Calculated properties

When HfAuCu4 [F-43m] is calculated with r²SCAN, the lattice constant a is 6.889 Å, the density is 12.79 g/cm³ and the mean distance to the nearest neighbour is 2.573 Å.
We ran PBEsol on Mn3Mo [Immm] (-2.4% biaxial strain in the (001) plane) and found that its lattice constant a is 2.982 Å, its lattice constant b is 3.882 Å, its lattice constant c is 8.052 Å, its density is 9.293 g/cm³, its mean distance to the nearest neighbour is 2.447 Å and its shortest distance from Mo to its first shell of neighbours is 2.447 Å.
When Ta6O [C2/m] (at 10 GPa) is calculated with r²SCAN, the lattice constant a is 4.816 Å, the lattice constant b is 9.501 Å, the lattice constant c is 4.809 Å, the density is 16.72 g/cm³, the mean distance to the nearest neighbour is 2.146 Å and the shortest distance from O to its first shell of neighbours is 2.037 Å.
We ran r²SCAN on InAl3AsBi3 [Amm2] and found that its lattice constant a is 4.468 Å, its lattice constant b is 8.868 Å, its lattice constant c is 12.60 Å, its density is 5.974 g/cm³ and its mean distance to the nearest neighbour is 2.635 Å.
When NaCaBN2 [I-4m2] is calculated with HSE06, the lattice constant a is 4.460 Å, the lattice constant c is 8.944 Å, the density is 1.902 g/cm³ and the mean distance to the nearest neighbour is 1.765 Å.
When NiCu₄ [I4/m, No. 87] (-2.4% biaxial strain in the (001) plane) is calculated with r²SCAN, the lattice constant a is 5.469 Å, the lattice constant c is 3.675 Å, the density is 9.451 g/cm³, the mean distance to the nearest neighbour is 2.441 Å, the shortest distance from Cu to its first shell of neighbours is 2.440 Å and the longest distance from Cu to its first shell of neighbours is 2.530 Å.
When BaSr₂InO [P4/mmm, No. 123] is calculated with r²SCAN, the lattice constant a is 5.198 Å, the lattice constant c is 5.531 Å, the density is 4.926 g/cm³, the mean distance to the nearest neighbour is 2.848 Å and the mean distance from Ba to its 2 nearest neighbours is 2.765 Å.
When CaAl₂Ge₂ [C2/m, No. 12] is calculated with r²SCAN, the lattice constant a is 7.220 Å, the lattice constant b is 4.170 Å, the lattice constant c is 7.150 Å, the density is 3.692 g/cm³, the mean distance to the nearest neighbour is 2.637 Å and the mean distance from Al to its 4 nearest neighbours is 2.556 Å.